First-principles data

GeO (Imm2) by r2SCAN+rVV10 and r2SCAN => electron Frohlich coupling 1.60, electron polaron binding 105 meV, electron polaron mass 1.1 m_e, hole Frohlich coupling 2.06, hole polaron binding 136 meV, hole polaron mass 2.1 m_e